| Crystal | Case | Functional | Remark | Reaction energy of the ligand's uptake [eV] |
|---|---|---|---|---|
| m-ZrO2(-111) fluorinated to 18.0 F per nm² | reaction Zr(NH3)* + NH3(g) → Zr(NH3)2* at a top Zr atom (originally bonded to 6 F; already out on the surface, 6.4 Å from its lattice site), rebuilt surface, 1.33 nm² simulation cell | rev-vdW-DF2//r²SCAN+rVV10 | not checked against measurements; includes a rearrangement of the surface; the last uptake includes an O atom's return to its site; the surface has many rebuilt forms, and lower ones may exist; the surface is metastable, as it has a lower form | -1.58 |